## polar orthorhombic (Pca21) Hf0.5Zr0.5O2 with Sr on 3.12% of the cation sites, compensating vacancies on 1.56% of the O sites and uncompensated vacancies on 1.56% of the O sites, stress-free, one quasi-random Zr16Hf15SrO62 cell, uniform polarization reversal with the polar and spacer layers swapping roles
r2SCAN+rVV10 results
transition-state cell volume normalized per cation site: 33.79 Å^3
theoretical E_g (at the transition state): 1.42 eV

## silicon and titanium co-doped ZrO2, antipolar orthorhombic phase (Pbca), at 6.25% and 6.25% of cation sites, respectively, unstressed, disorder represented by a single Zr28Si2Ti2O64 quasirandom cell
r2SCAN+rVV10 results
crystal volume per cation-sublattice site: 32.89 Å^3

## oxygen-deficient ZrO2 in the antipolar Pbca phase, with 1.56% of oxygen sites empty and no charge compensation, in its most stable orientation for a coherent match to the (111) plane of the polar polymorph under -2% biaxial strain, Zr32O63 supercell
r2SCAN+rVV10 results
crystal volume per cation-sublattice site: 32.87 Å^3
mean biaxial stress (tension positive): -7.6 GPa

## layered hexagonal phase of AlN containing zinc at 4.17% and germanium at 4.17% of the cation sites, constrained to stay flat, unstressed, disorder represented by a single Al44Zn2Ge2N48 quasirandom cell
r2SCAN+rVV10 results
crystal volume per cation-sublattice site: 19.60 Å^3
axial ratio c/a: 1.269